| Formula | System | Method | Remark | Q_Bader of Br (ground state) [e] | Bader charge on core-ionised Br, counting the hole's positive charge [e] | Adsorbate's uptake of Bader electrons in response to core ionisation (overstates the charge transfer) |
|---|---|---|---|---|---|---|
| (2×2)-O_hcp/Ru(0001) at θ_O = 0.25 | Br atom (bonded to Si) of intact adsorbed SiBr4, surface coverage 0.99 nm⁻² | r2SCAN on r2SCAN+rVV10 geometries | at best metastable, as a reacted form is lower | -0.60 | -0.02 | 0.85 |